First-principles data

We ran HSE06 on Sb1 Se1 Y2 in #123 and found that its theoretical band gap is 0.00 eV. When Fe3 Mn2 in #69 is calculated with PBEsol, the magnetic moment is 1.58 μB per atom. We ran PET-OMAD-S (machine-learned potential) on Be1 S4 Te1 Zn4 in #160 and found that its volume is 19.8 Å³ per atom. We ran PBEsol on hexagonal Pd₂Ge (+1.8% shear strain between [0001] and [11-20]) and found that its lowest optical phonon at the zone centre (negative if imaginary) is 61.37 cm⁻¹. We ran rVV10 on silicon monotelluride (SiTe) in #36 (-3% biaxial strain in the (010) plane, other dimensions held) and found that its energy relative to the unstrained cell is 18.30 meV/atom and its mean in-plane stress, positive in tension is -3.485 GPa. We ran PBEsol on Ag2 Au1 In2 Sb1 in #166 and found that its volume is 23.0 Å³ per atom. When Co3PtN in Pm-3m is calculated with M06-SX, the largest spin moment on one atom is 2.037 μB. We ran r2SCAN+SOC on Al1 Ru3 Sc2 in #65 and found that its density of states within about 0.2 eV of the Fermi level is 0.831 states/eV per atom. We ran MACE-MPA-0 (machine-learned potential) on Co1 Mn1 Se4 Zn2 in #111 (remark: doubtful: it relaxed to a cell whose proportions differ from the given one's by over 8%) and found that its lowest optical phonon at the zone centre (negative if imaginary) is 55.69 cm⁻¹. We ran SOGGA on Cu2 Hg1 S1 Se1 Si1 Te2 in #8 (+1.2% shear strain between [001] and [010]) and found that its theoretical band gap is 0.00 eV. When C1 N1 Ta1 V3 in #44 (on the lattice of TaMo3CN) is calculated with PBEsol (remark: doubtful), the electron-phonon coupling constant λ is 0.912 and the electrons' mean free path at 300 K is 1.063 nm. When As1 Cu1 F1 Sr1 in #129 (+2.25% shear strain between [100] and [001]) is calculated with r2SCAN (remark: without LO-TO splitting), the highest zone-center phonon is 295 cm⁻¹. When Ir1 Pt1 W2 in #123 is calculated with PET-MAD-S 1.6 (machine-learned potential), the bulk modulus is 287 GPa. We ran r2SCAN on BaSrAuBi in F-43m and found that its hole mass (harmonic mean over directions) is 0.210 m_e, its shear modulus (Hill average) is 17.18 GPa, its Young's modulus (Hill average) is 44.37 GPa, its elastic constant C11 is 72.81 GPa and its elastic constant C12 is 16.67 GPa. When BaCaSbF in P4/nmm is calculated with BEEF-vdW, the electron effective mass is 0.82 electron masses. We ran PBEsol on Cd1 K1 Na1 S2 in #13 (on the lattice of KAgCdS2) and found that its lowest optical phonon at the zone centre (negative if imaginary) is -72.21 cm⁻¹, its mean electronic relative permittivity is 4.595 and its long-wavelength refractive index (mean over directions) is 2.144. When Br1 Te1 Y1 in #59 (+2% biaxial strain in the (001) plane) is calculated with rVV10, the lowest optical phonon at the zone centre (negative if imaginary) is 47.40 cm⁻¹. When Be4 Hg1 Se2 Te3 in #160 is calculated with HISS, the electron effective mass is 0.40 electron masses. We ran HSE06 on Ge1 Hf1 Ir1 Li1 in #216 (on the lattice of LiHfIrSn) and found that its theoretical band gap is 1.19 eV. When Ba1 Bi2 La1 Pt2 in #164 is calculated with PBEsol, the bulk modulus is 64 GPa. We ran PET-OMat-S+D3(BJ) (machine-learned potential) on ordered MgVI₀.₅Br₃.₅ in #8 (remark: not the ground state) and found that its bulk modulus is 20 GPa. When ordered Sn₀.₄Si₀.₂Ge₀.₄ in #160 is calculated with HSE06 (remark: doubtful), the theoretical band gap is 0.21 eV. When Ag4 Ca1 P2 in #166 is calculated with MACE-MPA-0 (machine-learned potential), the lowest optical phonon at the zone centre (negative if imaginary) is 63.97 cm⁻¹. When K2 Pb1 S1 Se1 in #11 is calculated with r2SCAN, the static dielectric constant is 9.3. We ran r2SCAN on rock-salt TaC in Fm-3m (-1.5% biaxial strain in the (110) plane) and found that its lowest optical phonon at the zone centre (negative if imaginary) is 541.6 cm⁻¹. When AgCd2InSe4 in I-42m is calculated with rSCAN, the theoretical band gap is 0.62 eV. When In5 Ni6 Sn1 in #155 is calculated with r2SCAN, the density is 8.379 g/cm³, the mean distance to the nearest neighbour is 2.559 Å, the lattice constant a is 6.884 Å, the lattice constant c is 15.14 Å, the mean distance from Sn to its 6 nearest neighbours is 2.583 Å and the mean distance from In to its 6 nearest neighbours is 2.626 Å. We ran r2SCAN+D3(BJ) on Hf3 Se2 in #139 and found that its lattice constant a is 3.539 Å, its lattice constant c is 16.80 Å, its density is 10.95 g/cm³, its mean distance to the nearest neighbour is 2.736 Å and its mean distance from Se to its 5 nearest neighbours is 2.736 Å. When Ag1 Al2 Cu1 Ta2 in #12 is calculated with r2SCAN, the density is 10.63 g/cm³, the mean distance to the nearest neighbour is 2.646 Å, the mean distance from Cu to its 6 nearest neighbours is 2.511 Å and the mean distance from Ag to its 6 nearest neighbours is 2.531 Å. When Al1 In1 Mn1 in #47 is calculated with PBEsol, the transverse speed of sound in a polycrystal is 3.102 km/s and the elastic Debye temperature is 391.4 K. We ran MACE-MPA-0 (machine-learned potential) on Pb1 Se2 Sn3 Te2 in #65 and found that its volume is 31.1 Å³ per atom. When rock-salt titanium monocarbide in #225 (+1.5% uniaxial strain along [110]) is calculated with PET-OMat-S (machine-learned potential), the energy relative to the unstrained cell is 2.634 meV/atom and the uniaxial stress, positive in tension is 5.507 GPa.